{"formula": "Ta2MoH2", "sg": "C2, no. 5", "xc": "r²SCAN", "maximum zone-center phonon frequency without the nonanalytic correction [cm⁻¹]": 1484, "frequency of the lowest-lying optical mode [cm⁻¹]": 94, "hydrogen vibration frequency with the remaining atoms frozen [cm⁻¹]": 1326}
{"formula": "KSbBr2F4", "sg": "P4_2/m, no. 84", "xc": "r²SCAN", "maximum zone-center phonon frequency without the nonanalytic correction [cm⁻¹]": 615, "strongest IR peak wavenumber [cm⁻¹]": 595, "strongest IR peak intensity normalized to the sum of all IR intensities [%]": 24, "integrated intensity of the strongest infrared band [km/mol per formula unit]": 283, "total IR intensity per unit volume [km/mol per Å³]": 5.69}